{"compound": "MoPtSe2Te2", "space_group": "P3m1, No. 156", "method": "PBE+D3(BJ)", "energy of formation [eV/atom]": -0.2}
{"compound": "Ta3CrSe8", "system": "sheet", "method": "r²SCAN", "remark": "doubtful: it includes the strain energy of another functional's geometry", "energy of formation [eV/atom]": -0.8}
{"compound": "SrRuO3", "space_group": "I4/mcm", "method": "LDA", "remark": "doubtful: it includes the strain energy of another functional's geometry", "energy of formation [eV/atom]": -2.2}
{"compound": "TiTaSi2", "space_group": "Pmc2_1, No. 26", "method": "PBEsol", "energy of formation [eV/atom]": -0.7}